Computed values

formula, space group, theory, result
Z-phase CrTaN, -, r²SCAN, volume per atom 11 Å^3/atom
Nb10O23, C2/m, r²SCAN, net spin moment 0.0 μB/atom